First-principles data

monoclinic HfO2 (space group P21/c), Ti on Hf's site next to a vacancy of O, charge -2, spin 1, on the O site with 4 Hf at a mean 2.20 Å, about C1 symmetry, nucleus: Ti with 6 O at 2.13 to 2.29 Å, part of the defect and with the most spin by HSE (remark: transition-metal guests' couplings missed their lab check; the orbital term is left out, and may be large) => ⁴⁷Ti anisotropic hyperfine coupling b (A∥ = a + 2b) 3.22 MHz